Simulation summary

DFT-PBE gives a TiVGeSi3(100) slab in C2 (film 6.2 angstroms in thickness) a density of states within about 0.2 eV of the Fermi energy of 0.682 states/eV per atom.
DFT-PBE predicts that substitutional Mn on the Nb site (Mn_Nb) in NbW2CrP2 in P4mm (substitution level 1/4) (remark: doubtful) has a net spin magnetic moment per cell of 1.476 Bohr magnetons.
DFT-PBEsol gives Ge substituting for Si in ZrVCoSi2 in I-4m2 (10% Ge) a density of states within about 0.4 eV of the Fermi energy of 0.846 states/eV per atom, a spin polarization P close to the Fermi level of 14.77 %, a net spin magnetic moment per cell of 9.429 Bohr magnetons and a maximum spin magnetic moment on a single atom of 0.893 Bohr magnetons.
DFT-PBE predicts that N substituting for O (next to 3 Mg and 1 Zn) in MgZnO2 in P3m1 (under +0.8% of biaxial strain in the (0001) plane, 8.33% N) (remark: doubtful) has a maximum spin magnetic moment on a single atom of 0.455 Bohr magnetons.
DFT-PBEsol predicts that the (11-20) surface of ZrWN2 in P-6m2 (7.3 Å film) has a density of states within about 0.2 eV of the Fermi energy of 0.284 states/eV per atom.
DFT (LDA) gives substitutional Se on the S site (Se_S) in pyrite-type CdS2 (substitution level 1/16) (remark: doubtful: it includes the strain energy of another functional's geometry) a substitution energy of 0.36 eV.
HSEsol gives an ultrathin sheet of SnGeNBr a calculated electronic band gap of 1.33 eV.
DFT (LDA) gives NaNbSeS in P-6m2 a lowest optical phonon frequency at Γ (imaginary shown as negative) of 48.56 1/cm.
SevenNet-l3i5 (machine-learned potential) predicts that ScV2N2Br in P-6m2 has a ΔHf of -0.87 eV atom⁻¹.
non-SCC DFTB+LJ (tight binding) predicts that a wurtzite BN(10-10) slab (film 6.6 angstroms in thickness) has a specific surface energy of -1.95 J m⁻².
SevenNet-0 (machine-learned potential) predicts that Sn3SiGe5C9 in P31m has an energy of mixing ΔE_mix (reference states: SnSi2C3 and SnGe2C3, both in space group P3m1) of -0.969 meV atom⁻¹.
DFT-PBEsol predicts that an ordered Ga0.5Al0.5Sb(11-20) slab in P3m1 (film 8.7 angstroms in thickness) has an average nearest-neighbor distance of 2.635 Å, a film thickness measured between the outermost atomic centers of 7.093 Å and a minimum distance between any two atoms of 2.612 Å.